Computed values

Q: What does HSE06 give for a neutral Bi-on-Y antisite in LaYBiTe (R3m) (52-atom cell)?
A: The electronic DOS in a window of about ±0.4 eV centered on the Fermi energy is 0.358 states/eV per atom.

Q: What does r2SCAN give for the (110) Sc5Ru4In surface (P4/mmm, No. 123) (4.5 Å thick)?
A: The WF is 3.49 eV.

Task: estimate the PBEsol result for the (110) Ir2CoZn surface (P4mm, No. 99) (3.8 Å thick).
Answer: electronic DOS in a window of about ±0.2 eV centered on the Fermi energy 1.514 states/eV per atom, electron spin polarization in an energy window around EF -21.26 % and highest spin magnetic moment among all atomic sites 1.631 μ_B

Q: What does r2SCAN give for a neutral missing Ag atom in Ag2MnSbSe4 (Pmn21, No. 31) (cell size N_atoms = 32)?
A: The mean outward relaxation of the nearest neighbours around the defect is -0.182 Å and the largest displacement of a host atom is 0.369 Å.